DFT results

the reaction Ir(MeCp)(cod)* → Ir(cyclo[CCH2CH2CHCHCH2CH2CH])(MeCp)* + H* on Ir(111), cod: 1,5-cyclooctadiene
functional: harmonic transition-state theory on rev-vdW-DF2
remark: this method missed its lab check on barriers; an adsorbate's ring lies on the surface, and has nearly left its metal; no saddle was found on the path
300 °C reverse rate constant per site at unit coverages, log10(k/s⁻¹): -11.8

reaction Ru(PhEt)(chd)* + O* → Ru(cyclo[CH2CHCHCHCHCH])(PhEt)* + OH* on Ru(10-11), PhEt: ethylbenzene, chd: 1,3-cyclohexadiene
functional: harmonic transition-state theory on rev-vdW-DF2
remark: this method missed its lab check on barriers; an adsorbate's ring lies on the surface, and has nearly left its metal; a lower path, on which other bonds change too, may exist
300 °C reverse rate constant per site at unit coverages, log10(k/s⁻¹): -29.3